crystal & space group & case & functional & remark & result \\
\hline
amorphous In-Ga-Zn-O (In:Ga:Zn = 2:3:1) & - & In atom (bonded to 6 O; 2.78 Å from the defect) at interstitial H (charge +1; as a hydroxyl; nearest metals Ga at 2.5 Å, In at 2.6 Å, In at 2.6 Å, In at 2.8 Å and Zn at 3.2 Å) & LAK on r2SCAN geometries & such values missed their lab check, which had only other elements; a learned potential made the glass; includes a lasting rearrangement of the glass; the sign means little, as η is near 1 & indium-115 quadrupolar coupling C_Q -209 MHz \\
the reaction TaF5* → TaF4* + F* on Al-terminated Al3Ta(110) precovered with 17.9 Ta per nm² & - & 1.4 nm² cell & harmonic transition-state theory on optB88-vdW//rev-vdW-DF2 & the same calculation in rev-vdW-DF2 missed its lab check on clean surfaces' barriers; may be too fast, as any rise to the separated fragments isn't counted & log10 of the reactive sticking probability at 300 °C 0.0 \\
cubic BAs & F$\bar{4}$3m, cubic & vanadium atom occupying a B lattice site, spin-polarized, total moment 2 μB at charge state 0 and 3 μB at charge state -1, not the lowest-energy structure but a metastable one at charge state -1 & DFT (r2SCAN) & one charge would lose its carrier to a band; such barriers missed their lab check, and real ones can be far lower & classical electron capture barrier at charge 0 from the configuration coordinate diagram 0.10 eV; Marcus activation energy for electron capture by the defect in charge state 0 0.09 eV; Marcus activation energy for hole capture by the defect in charge state -1 2.07 eV \\
alpha-cristobalite SiO$_{2}$ (101) surface carrying 4.9 × 10¹⁴ single silanols/cm² & - & band of the O-H stretch of OH bonded to Si (the lower in wavenumber of 2 such; one mode per cell) at the reacting site after the step O-SiMe3* + Si2Cl6 → O-Si(SiCl3)Cl2* + SiMe3Cl (earlier: SiMe3(NMe2) binds at O-H and loses NMe2 as HNMe2; SiCl3 = trichlorosilyl), cell covering 1.6 square nanometres & rev-vdW-DF2 & such values missed their lab check in r2SCAN+rVV10; the product may have lower forms & harmonic frequency ω 3652 cm-1 \\
amorphous In-Ga-Zn-O (In:Ga:Zn = 3:2:1) & - & In atom (bonded to 6 O; 3.85 Å from the defect) at an O vacancy holding two H (charge 0; as two H on metals; the missing O was bonded to 3 In and 1 Ga; nearest metals In at 2.1 Å, Ga at 2.2 Å, In at 2.4 Å, In at 2.4 Å and Ga at 3.7 Å) & HSE06 on r2SCAN geometries & such values missed their lab check, which had only other elements; a learned potential made the glass & indium-115 quadrupolar coupling C_Q -311 MHz \\
amorphous InGaO_x (In/Ga = 2/1) & - & O atom (neighbours Ga at 1.93 Å (which has 5 O), In at 2.12 Å (6 O), In at 2.23 Å (6 O), In at 2.26 Å (6 O)), defect-free, melt-quenched sample 3, broadened by 1 eV, energy scale aligned to the experimental peak of ZnO & r2SCAN with a full core hole & not checked against measurements; a learned potential made the glass & O K-edge absorption cross section at the 1st of 3 peaks 0.90 Mb; peak absorption cross section at the oxygen K edge (2nd peak out of 3) 0.95 Mb; σ$_{peak}$ (O K-edge XAS, peak 3 of 3) 1.08 Mb \\
Ge(001)-(2×1):H surface, apart from the reacting sites & - & reaction SnH3* + H* → SnH2* + H2(g) (elimination from an adsorbed fragment; the group's H leaves with the other site's H) at the two atoms of one dimer (Ge-SnH3 and Ge-H), cell cross-section 2.56 nm² parallel to the surface & transition-state theory on HSE06-D3(BJ)//r2SCAN+rVV10 & not checked against measurements & common logarithm of the reaction rate constant over the barrier (s⁻¹) at T = 300 °C -0.5; common logarithm of the reaction rate constant over the barrier (s⁻¹) at T = 400 °C 1.7; common logarithm of the reaction rate constant over the barrier (s⁻¹) at T = 500 °C 3.2 \\
Pca2₁ HfO$_{2}$ with 6.25% Tm on cation sites, compensated by vacancies on 1.56% of O sites & - & cell and ions relaxed to zero stress, single Hf$_{30}$Tm$_{2}$O$_{63}$ SQS cell, single-domain state, 1 along the long axis, 3 along P measured from the fluorite phase & hybrid DFT (HSE06) & not checked against measurements & elastic constant C$_{11}$ 362 GPa; elastic constant C$_{22}$ 404 GPa; elastic constant C$_{33}$ 403 GPa; elastic constant C$_{23}$ 130 GPa; elastic constant C$_{13}$ 107 GPa; elastic constant C$_{12}$ 141 GPa \\
a 2-atom Nb cluster on bare TiC(100) & - & lowest form found, unreacted with the surface & DFT (PBEsol) & the same calculation in r2SCAN+rVV10 missed its lab check; the program warned about an electronic state & binding energy per atom relative to free atoms (positive = bound) 5.91 eV \\
amorphous InZnO_x (In/Zn = 2/1) & - & In atom (bonded to 5 O; 3.00 Å from the defect) at interstitial H (charge -1; as a hydroxyl; nearest metals Zn at 2.4 Å, In at 2.8 Å, In at 2.9 Å, In at 3.0 Å and In at 3.1 Å) & DFT (r2SCAN) & not checked against measurements; a learned potential made the glass; metals trap two of the electrons, and in HSE06 such forms are almost never as stable as charge +1; without the cell's charged background, about 0.2 eV higher per unit of positive charge; with the core hole its sign may differ & initial-state In 1s binding energy relative to the average for indium in the defect-free film 0.03 eV; In 1s BE shift (initial state only, same atom, defective minus pristine) 0.33 eV \\
hexagonal La$_{2}$O$_{3}$ & - & Hf$_{La}$–H$_{i}$ center, charge -1, spin 1/2, about Cs symmetry, nucleus: La with 7 O at 2.36 to 2.84 Å, 3.86 Å from the atom with the most spin & hybrid DFT (HSE06) & hardly checked against measurements for such a metal; a lower, rearranged state exists; the cell is far too small for this state; the orbital term is left out, and may be large; the isotropic part lacks core polarization & ¹³⁹La A-tensor principal component (smallest in magnitude) 0.73 MHz; middle eigenvalue of the ¹³⁹La hyperfine interaction tensor (ordered by absolute value) -12.1 MHz; eigenvalue of the ¹³⁹La hyperfine interaction tensor with the largest absolute value -13.6 MHz \\
wurtzite GaN & - & In$_{Ga}$–Mg$_{Ga}$ center, defect charge 0, electron spin 1/2, point symmetry ~C1 & PBEsol on HSE06 geometries & may not be the lowest state of this charge; the cell is far too small for this state; not a gapped ground state in this method; sensitive to the k-mesh & spin population summed over all Ga atoms 0.01 electrons; spin population summed over all In atoms 0.00 electrons; spin population summed over all Mg atoms 0.00 electrons; spin population summed over all N atoms 0.99 electrons \\
Zn_6/θ-TaN(0001) with 1 ML NH occupying the next N sites & - & adsorbed without reacting with the surface & RPBE & the same calculation in r2SCAN+rVV10 missed its lab check; an idealized termination & ΔE(upright or heaped − flat-lying) 0.13 eV \\
heavily doped InGaZnO$_{4}$ (R3m) in which 3.1×10²¹ titanium atoms per cm³ replace 25% of the zinc atoms & - & crystalline, Ga and Zn in distinct layers, ordered neutral dopants, lattice constants fixed at pristine r2SCAN values, dopant site symmetry m, SOC neglected & DFT (r2SCAN) & not checked against measurements; another form is close in energy, and other methods may prefer it; the valence band edge is ill-defined & mean energy of the 2nd-lowest spin-majority Ti d-like level in the CB above the VB edge 4.09 eV; E$_{min}$ − E$_{VBM}$ of the second-lowest majority-spin Ti d level in the conduction band 3.85 eV; E$_{top}$(second-lowest Ti d level, majority spin, in CB) − E$_{VBM}$ 4.36 eV; filling of the second-lowest majority-channel Ti d resonance in the conduction band 0.0 %; Ti weight of the second-lowest majority-spin Ti d level in the CB 73 % \\
tetragonal PbTiO$_{3}$ & P4mm, tetragonal & Re$_{Pb}$ center & DD-RSH-CAM & this charge state isn't settled & closest rhenium–oxygen distance, charge state -1 2.03 Å; off-center displacement of Re (charge state -1) 1.42 Å; closest rhenium–oxygen distance, charge state -2 2.01 Å; off-center displacement of Re (charge state -2) 1.41 Å; closest rhenium–oxygen distance, charge state -3 2.05 Å; off-center displacement of Re (charge state -3) 1.49 Å \\
reaction Mo(C6H6)2* → Mo(cyclo[CCHCHCHCHCH])(C6H6)* + H* on Si-terminated tetragonal MoSi2(112) & - & - & RPBE//rev-vdW-DF2 & the barrier may be too low, as DFT didn't follow the whole path; the barrier may be far too high, as the top wasn't joined to the reactant; no saddle, as the path falls straight to the products & barrier along the proposed path, relative to the gas-phase reactant 0.78 eV \\
rutile SnO2 & P42/mnm & Co on Sn's site, charge -1, spin 2, about D2h symmetry, nucleus: O with 3 Sn at 2.06 to 2.07 Å, 4.65 Å from the atom with the most spin, mean of 2 alike & r2SCAN on HSE06 geometries & - & ¹⁷O quadrupole coupling constant 6.34 MHz; spin-up minus spin-down electron count in the atom's Voronoi cell 0.010 electrons \\
intermediate in the aqueous cleavage of the Si-Si bond of SiH(SiH3)F-SiH3 (a cluster model of silicon) by water (helped by NH3) & - & 3 further explicit waters, etchant at 1 mol/L, associative path; at this point: adduct & ωB97M-V/SMD//B3LYP-D4 & - & Si(central)–Si(leaving) Wiberg index 0.95; net atomic charge of the silicon centre from intrinsic atomic orbitals 0.74 e; charge of the departing Si atom in the intrinsic atomic orbital basis 0.32 e; Wiberg bond index (WBI) for the new Si-O bond 0.55 \\
Si$_{3}$N$_{4}$ layer on the (001) surface of silicon & - & Si atom (bonded to 4 Si at 2.36 to 2.51 Å; 4.2 Å from the defect's centre; 8.1 Å into the Si from the other interface) at interstitial H (charge -1; 8.1 Å into the Si from the interface) in a stack & hybrid DFT (HSE06) & one small model of the interface & ground-state IAO charge of Si -0.12 e \\
amorphous InGaZnO4 of low density (5.24 g/cm³) & - & In atom (with a share of the trapped electrons; neighbours O at 2.09, 2.19, 2.21 and 2.57 Å; nearest metal In at 2.74 Å; 1.56 Å from the defect) at an O vacancy with one H 3.9 Å away (charge -1; as H on metal; the missing O was bonded to 2 In and 1 Ga; the metals nearest to the vacant site are In at 1.6 Å, In at 2.0 Å, In at 2.9 Å, In at 3.5 Å and Ga at 3.5 Å) & LAK ΔSCF on r2SCAN geometries & not checked against measurements; a learned potential made the glass; metals trap two of the electrons, and in HSE06 such forms are almost never as stable as charge +1; without the cell's charged background, about 0.2 eV higher per unit of positive charge & In 3d BE shift vs. mean In BE of the defect-free film -0.24 eV \\
monoclinic HfO$_{2}$ & - & Ba$_{Hf}$ center, charge -1, spin 1/2, about C1 symmetry, nucleus: Hf with 7 O at 1.98 to 2.33 Å, 2.28 Å from the atom with the most spin & hybrid DFT (HSE06) & this charge is never the stable one; the isotropic part lacks core polarization & ¹⁷⁷Hf principal hyperfine coupling constant (smallest in magnitude) -19.0 MHz; hafnium-177 hyperfine interaction tensor eigenvalue with the middle absolute value -20.0 MHz; ¹⁷⁷Hf A-tensor eigenvalue of largest magnitude -21.4 MHz \\
the reaction Co(Me-amd)2* → Co(CH3NC(CH2)NCH3)(Me-amd)* + H* on Si-terminated CoSi2(111) precovered with 2.7 N(CH3)2 per nm² & - & 1.49 nm² cell, Me-amd: N,N'-dimethylacetamidinate & rev-vdW-DF2 & this method missed its lab check on clean surfaces' barriers; an adsorbed state may be short-lived & reaction barrier measured from the adsorbed reactant 0.74 eV \\
HfN & Fm$\bar{3}$m, cubic & Os diffusing by the vacancy mechanism, occupying the N lattice site, associated with a missing N atom & optB86b-vdW on r2SCAN geometries & not checked against measurements & binding energy of the solute–vacancy pair (positive values mean binding) 0.05 eV \\
amorphous InZnO_x (In/Zn = 1/2) & - & O atom (of a hydroxyl; neighbours In at 2.15 Å (which has 6 O), In at 2.16 Å (5 O); H at 1.005 Å; 1.01 Å from the defect) at interstitial H (charge +1; as a hydroxyl; nearest metals Zn at 2.2 Å, In at 2.5 Å, In at 2.7 Å, Zn at 2.8 Å and Zn at 2.9 Å) & LAK with a full core hole on r2SCAN geometries & such values missed their lab check; a learned potential made the glass & chemical shift of the O K absorption edge onset vs. the same atom with the defect absent 1.87 eV; shift of the intensity-weighted mean energy of the O K-edge absorption vs. the same atom with the defect absent 0.92 eV \\
amorphous In-Ga-Zn-O (In:Ga:Zn = 2:1:3) & - & O atom (bonded to 2 In, 1 Ga and 1 Zn; 2.82 Å from the defect) at an O vacancy (charge 0; the missing O was bonded to 2 In and 1 Zn; nearest metals In at 1.7 Å, In at 2.2 Å, Zn at 2.4 Å, In at 3.0 Å and In at 3.1 Å) & LAK on r2SCAN geometries & such values missed their lab check; a learned potential made the glass; the sign means little, as η is near 1 & C_Q (e²qQ/h) of ¹⁷O -2.65 MHz \\
wurtzite CdS, space group P6₃mc (No. 186), doped with Ga at 2.78% of the Cd sites (5.5×10^20 cm^-3) & - & periodically arranged neutral impurities, cell dimensions from r2SCAN+rVV10 for the undoped crystal, no spin-orbit interaction & DFT (r2SCAN) & not checked against measurements & impurity potential seen by electrons 0.85 eV from E$_{C}$ at a crystal momentum transfer of 0.47 Å⁻¹ (rms matrix element × V$_{cell}$) 160 eV Å³ \\
luzonite Ga3AlAs4 & P-43m & Cr on Ga's site, an ordered alloy & r2SCAN with HSE06 band edges & this method missed its lab check & q$_{max}$ (stable charge states) 1 e \\
Cl occupying the oxygen site in amorphous 5:1:3 In-Ga-Zn oxide & - & parent site O, CN = 4: Zn (2.10 Å), In (2.10, 2.12, 2.33 Å) & DD-PBE0 & a learned potential made the glass; not checked against measurements; one site in one model; includes a lasting rearrangement of the glass & O vacancy filling energy relative to ½Cl$_{2}$ (q = 0 empty, q = +1 filled, E$_{F}$ at the CBM, negative if exothermic) -1.75 eV; O vacancy filling energy relative to ½Cl$_{2}$ (q = +2 empty, q = +1 filled, E$_{F}$ at the CBM, negative if exothermic) -1.97 eV \\
polar orthorhombic (Pca21) HfO2 with Sr on 3.12% of the cation sites, compensating vacancies on 1.56% of the O sites and uncompensated vacancies on 1.56% of the O sites & - & stress-free, one quasi-random Hf31SrO62 cell, single domain, axis 1 the long one and 3 along the polarization as counted from fluorite & DFT (PBEsol) & not checked against measurements & piezoelectric modulus d$_{33}$ -2.5 pm/V; piezoelectric modulus d$_{31}$ -1.9 pm/V; piezoelectric modulus d$_{32}$ -2.3 pm/V; piezoelectric modulus d$_{15}$ -2.2 pm/V; piezoelectric modulus d$_{24}$ 7.4 pm/V; effective thin-film piezoelectric constant d33,f, clamped in plane, along c -3.83 pm/V \\
aqueous oxidation of the Si-H bond of Si(CH3)3-H (a cluster model of hydrogen-rich SiC or SiCO) by HO2⁻ & - & 3 more waters included explicitly, 1 mol dm⁻³ etchant, oxidation proceeds stepwise & ωB97M-V/C-PCM//B3LYP-D4 & this method missed its lab check & Gibbs free energy of the reactant complex relative to the separated reactants at 25 °C 29.8 kJ/mol; Gibbs free energy of the first transition state (Si-O bond formation and H transfer) relative to the separated reactants at 25 °C 101.8 kJ/mol; Gibbs energy change from the separated reactants to the first intermediate (adduct) at 25 °C 86.0 kJ/mol; ΔG of TS2 vs. separated reactants (Si–H cleavage, 25 °C) 88.7 kJ/mol; Gibbs energy of the 2nd intermediate with respect to the infinitely separated reactants at 25 °C (bond ruptured, new group attached to the centre) 28.6 kJ/mol; ΔG$_{TS3}$ (relative to separated reactants, H-O formation, O-O cleavage, T = 25 °C) 104.6 kJ/mol \\
gaseous Hf(SMe)4 & - & name: tetrakis(methanethiolato)hafnium & G0W0@ωB97X-D3(BJ)//ωB97X-D3(BJ) & not checked against measurements & BE of occupied level 7 (levels counted from the highest, degeneracies grouped) 15.5 eV; BE of occupied level 8 (levels counted from the highest, degeneracies grouped) 19.9 eV; BE of occupied level 9 (levels counted from the highest, degeneracies grouped) 24.1 eV \\
SiH(GeH$_{3}$)F-H + OH⁻ (aqueous Si-H cleavage, SiGe cluster model) & - & explicit solvation by 3 further H2O, 1 mol dm⁻³ etchant, by an associative mechanism & DLPNO-CCSD(T)/CBS//B3LYP-D4 plus ωB97M-V/SMD solvation & this method missed its lab check; no saddle was found, so a constrained structure stands in for it & ΔG of TS2 vs. separated reactants (Si–H cleavage, 25 °C) 30.4 kJ/mol \\